Computed values

HSE06 predicts that Cr<sub>2</sub>ZrO<sub>7</sub> (space group Pnnm) has a calculated band gap of 0.35 eV.